Simulation summary

crystal; case; theory; remark; result
fluorinated α-Al2O3(0001) with 10.2×10¹⁴ F/cm²; reaction Al(dmae)* + 2 F* → Al vacancy + AlF2(dmae)(g) (dmae = 2-dimethylaminoethoxide) at a top Al atom (originally bonded to 3 F and 3 O), surface: rebuilt, cell area: 1.37 nm²; RPBE//r2SCAN+rVV10; "not checked against measurements; the surface has many rebuilt forms, and lower ones may exist"; desorption energy of the volatile etch product 3.39 eV
RhCl(PF3)2* → RhCl(PF3)* + PF3* on Rh(211); -; harmonic transition-state theory on r2SCAN+rVV10//rev-vdW-DF2; "the same calculation in rev-vdW-DF2 missed its lab check on barriers; it probably has a faster way to split; no saddle, as the path falls straight to the products; the slab's lower magnetic state isn't used"; "log₁₀(k_−1/s⁻¹), reverse step, per site with θ = 1 for each reacting adsorbate, T = 300 °C 7.1; base-10 logarithm of the reactive sticking coefficient at 300 °C 0.0"
aminated monoclinic HfO2(001), with 3.8 bridging NH2 and 3.8 bridging OH per nm²; B atom (bonded to 3 Cl, and to O of the surface) of intact adsorbed BCl3, coverage 0.95 per nm²; HSE06 ΔSCF on r2SCAN+rVV10 geometries; "its lab check passed, but had no case like this; the surface is metastable, as it has a lower form"; EB(B 1s) (adsorbate-free surface E_vac = 0, calibrated to one experimental line) 197.24 eV
a single Ru adatom at an A step (with a square microfacet), with Ni in every third site of its edge, of Ru(0001); -; RPBE; "the same calculation in r2SCAN+rVV10 missed its lab check on metal adatoms; functionals disagree on its spin; the added element's arrangement is assumed"; E_ads(step foot) relative to the gas-phase atom (negative = exothermic) -5.675 eV
bixbyite In2O3; interstitial Ni (Ni_i), net charge +4 per defect, number density 1 x 10^20/cm^3, scattering by free charge carriers excluded; HSE06 (partly with r2SCAN force constants) + T-matrix and Boltzmann transport; "the same calculation in r2SCAN missed its lab check on dopants that give free carriers; the defect's scattering is probably a little low"; "average rate of phonon scattering by defects at 0.5 THz 0.50 ns⁻¹; average rate of phonon scattering by defects at 1 THz 8.0 ns⁻¹; average rate of phonon scattering by defects at 1.5 THz 42 ns⁻¹; average rate of phonon scattering by defects at 2 THz 180 ns⁻¹; average rate of phonon scattering by defects at 3 THz 190 ns⁻¹; average rate of phonon scattering by defects at 4 THz 200 ns⁻¹"
one Pt atom on free-standing pristine monolayer WSe2 in the 1H phase, under 4% biaxial tension; -; HSE06+rVV10 on r2SCAN+rVV10 geometries; "not checked against measurements; the top is a crossing of two electronic states; assumes that the spin changes freely"; permeation barrier across the sheet, referenced to the lowest-energy site 1.17 eV
gallium zinc oxide (amorphous, 1 Ga per 1 Zn); "O atom (neighbours Ga at 1.91 Å (which has 5 O), Zn at 2.01 Å (5 O), Zn at 2.06 Å (4 O), Zn at 2.07 Å (4 O); 2.72 Å from the defect) at an O vacancy (charge 0; the missing O was bonded to 2 Ga and 1 Zn; nearest metals Ga at 1.5 Å, Ga at 1.6 Å, Zn at 2.3 Å, Zn at 3.3 Å and Ga at 3.6 Å), 1 eV broadening applied, energy calibrant: measured ZnO peak"; r2SCAN with a full core hole; "such values missed their lab check; a learned potential made the glass"; "X-ray absorption onset E_onset at the O K edge (0.25 Mb criterion) 531.85 eV; absorption-weighted mean photon energy ⟨E⟩ at the O K edge from 528 to 548 eV 538.84 eV; photon energy of the 1st of 2 absorption maxima at the oxygen K edge 534.5 eV; hν at the 2nd of 2 O K-edge absorption maxima 540.2 eV"
reaction AlH3(N(CH3)3)* → AlH3* + N(CH3)3* on Ir(111) precovered with 3.1 acac per nm²; 1.61 nm² cell, acac: acetylacetonate; r2SCAN+rVV10//rev-vdW-DF2; "the same calculation in rev-vdW-DF2 missed its lab check on clean surfaces' barriers; a bond is so stretched that an adsorbate may be little more than its pieces; the layer rearranges into a higher form than its reference, and a lower one may exist; an adsorbed state may be short-lived; it may split as it lands; the layer has a lower arrangement that the search missed; the barrier may be far too high, as the path may not begin at the reactant's lowest pose; the search may have missed a lower arrangement of the layer; only an estimate, as no saddle converged"; activation energy from the adsorbed reactant 1.76 eV